[PBEsol] Y4SSe5 (space group C2/m, No. 12), in the Sc4SSe5 lattice: DOS within ~0.2 eV of EF = 0.192 states/eV per atom